First-principles data

tetragonal Mn3CoAlGe (P4mm, tetragonal); r²SCAN; shear modulus μ: 36 GPa; Young's modulus: 95 GPa